DFT results

Compound & System & Theory & Remark & ²⁹Si isotropic hf coupling (A_xx + A_yy + A_zz)/3 [MHz] & ²⁹Si dipolar hyperfine coupling T (A∥ = a_iso + 2T) [MHz] \\
\hline
elemental silicon & H_i defect, charge 0, spin 1/2, about D3d symmetry, nucleus: Si with 4 Si at 2.34 to 2.36 Å, 3.55 Å from the atom with the most spin, mean of 6 alike & DD-PBE0 on HSE06 geometries & this charge is never the stable one; probably depends on the cell's size; rough, as it's sensitive to the k-mesh; the isotropic part lacks core polarization & -9.42 & 0.46 \\